Computed values

Ti/Ag(111) (single adatom, 3% biaxial compression)
functional: transition-state theory on PBEsol with r2SCAN+rVV10's prefactor
remark: not checked against measurements; only a scale, as the barrier is under 3 kT
adatom hop rate per path along the easy diffusion direction at 25 °C: 1e+12 s⁻¹
adatom hop rate per path along the easy diffusion direction at 100 °C: 1.1e+12 s⁻¹
adatom hop rate per path along the easy diffusion direction at 250 °C: 1.2e+12 s⁻¹
adatom hop rate per path along the easy diffusion direction at 400 °C: 1.3e+12 s⁻¹

structurally reorganized variant of NH2- and NH-bearing amorphous Si3N4, one impact of a neutral 5 eV O atom, normal incidence, impact line 1.12 Å from a N atom 4.2 Å below the top and 0.41 Å from a Si atom 5.2 Å below the top, slab at 0 K, at peak force on the projectile
functional: RPBE on r2SCAN geometries
remark: not checked against measurements; one trajectory, not a mean; a learned potential made the glass
potential energy relative to the slab at rest and the projectile at infinity: 1.31 eV